Calculated properties

Within optB88-vdW//rev-vdW-DF2, Si3H8 adsorbed on Si-terminated CoSi2(111) precovered with 3.6 CO per nm² (1.12 nm² cell) (remark: the same calculation in rev-vdW-DF2 missed its lab check on clean surfaces) is found to have a chemisorption or physisorption energy (negative if bound) of -0.65 eV and a shift in adsorption energy vs. the clean surface (positive if weaker) of -0.02 eV.
Within r²SCAN on HSE06 geometries, a molybdenum substitutional on gallium in monoclinic gallium sesquioxide (charge +2, spin 1/2, on the Ga site with 6 O at a mean 2.00 Å, about Cs symmetry, nucleus: Ga with 4 O at 1.82 to 1.91 Å, 3.52 Å from the atom with the most spin, mean of 2 alike) is found to have a ⁶⁹Ga quadrupole coupling constant of 23.1 MHz and a local spin population from Voronoi analysis of 0.001 electrons.
Within DFT (r2SCAN), an O atom (bonded to 2 In and 2 Ga at 1.85 to 2.50 Å) in amorphous phase of In-Ga-Zn-O with 2:1:3 cation stoichiometry (defect-free, quenched sample 6) (remark: such values missed their lab check; a learned potential made the glass; the sign means little, as η is near 1) is found to have a C_Q(¹⁷O) of -3.51 MHz and a η (EFG) of 0.93.
R3m-structured InGaZnO$_4$ with 7.7×10²⁰ Ce atoms per cubic centimeter in place of 6.25% of its Ga atoms (crystal with Ga and Zn in separate layers, periodic array of neutral dopants, at the undoped r2SCAN lattice, no spin-orbit coupling) was studied in DFT (r2SCAN) (remark: not checked against measurements; its carriers are neither clearly free nor bound), where its mean energy of the second-lowest majority-spin Ce f level in the conduction band (above the valence band edge) equals 3.20 eV, its bottom of the second-lowest majority-spin Ce f level in the conduction band (above the valence band edge) equals 3.12 eV, its top of the second-lowest majority-spin Ce f level in the conduction band (above the valence band edge) equals 3.56 eV, its filling of the second-lowest majority-spin Ce f level in the conduction band equals 0.0 % and its share on Ce of the second-lowest majority-spin Ce f level in the conduction band equals 91 %.
Within r²SCAN+rVV10, the (100) surface of α-PbO2-type (Pbcn) TiO2 (with water at a chemical potential of -1.5 eV from a free molecule's energy at 0 K, lowest termination found) (remark: this method missed its lab check) is found to have a γ$_{surf}$ of 1.64 J/m².
vacant N site near the boundary between SiO$_2$ and GaN(1-100) (6.2 Å into the GaN from interface 1, at a site bonded to 4 Ga) was studied in hybrid DFT (HSE06) (remark: one site in one model; a metastable level; this method missed its lab check), where its E$_T$,vert(+2→+1) − E$_V$(GaN) equals 1.35 eV, its ionic relaxation energy in charge state +1 after a vertical transition from charge state +2 equals 0.94 eV, its E$_T$,vert(+1→+2) − E$_V$(GaN) equals -0.37 eV, its ionic relaxation energy in charge state +2 after a vertical transition from charge state +1 equals 0.78 eV and its mass-weighted structural difference between the equilibrium geometries in charge states +2 and +1 equals 3.8 amu^½ Å.
Within hybrid DFT (HSE06), interstitial silver in m-hafnium(IV) oxide (charge +2, spin 1/2, about Ci symmetry, nucleus: O with 1 Ag at 2.07 Å and 3 Hf at 2.13 to 2.23 Å, 2.07 Å from the atom with the most spin, mean of 2 alike) is found to have an atomic p spin population ρ$_p$ (PAW sphere) of 0.135 electrons.
An O atom (bonded to 2 In, 1 Ga and 1 Zn; 3.71 Å from the defect) at interstitial H (charge -1; as a hydroxyl; nearest metals Zn at 2.4 Å, Zn at 2.7 Å, In at 2.7 Å, In at 2.9 Å and In at 2.9 Å) in amorphous phase of In-Ga-Zn-O with 3:1:1 cation stoichiometry was studied in LAK on r²SCAN geometries (remark: such values missed their lab check; a learned potential made the glass; metals trap two of the electrons, and in HSE06 such forms are almost never as stable as charge +1; includes a lasting rearrangement of the glass), where its C_Q(¹⁷O) equals 2.39 MHz.